formula	space group	functional	E_surf (RPA) [J/m²]
periclase (MgO)	-	RPA on RPBE's orbitals, for r²SCAN+rVV10's lowest face	1.05
stishovite (SiO2)	-	RPA on RPBE's orbitals, for r²SCAN's lowest face	1.37
GaNiSi	F-43m, cubic	RPA on RPBE's orbitals, for r²SCAN's lowest face	1.56
NiTiY	P4/nmm, tetragonal	RPA on RPBE's orbitals, for r²SCAN's lowest face	1.25